Simulation summary

Y<sub>2</sub>SiI [No. 194] (pair: I Si) was studied in a learned potential, in random cells that it relaxed and DFT didn't, where its ordering energy by a learned potential equals 182 meV per atom.

SrCaN [No. 160] (pair: Ca Sr) was studied in a learned potential, in random cells that it relaxed and DFT didn't, where its ordering energy by a learned potential equals -8 meV per atom.

SrRh<sub>2</sub>Ga<sub>2</sub> [No. 139] (pair: Ga Rh) was studied in a learned potential, in random cells that it relaxed and DFT didn't, where its ordering energy by a learned potential equals 278 meV per atom.

Li<sub>2</sub>YCu<sub>2</sub>Si<sub>2</sub> [No. 166] (pair: Cu Li) was studied in a learned potential, in random cells that it relaxed and DFT didn't, where its ordering energy by a learned potential equals 62 meV per atom.

TaRh<sub>2</sub>B<sub>2</sub> [No. 144] (pair: Rh Ta) was studied in a learned potential, in random cells that it relaxed and DFT didn't, where its ordering energy by a learned potential equals 207 meV per atom.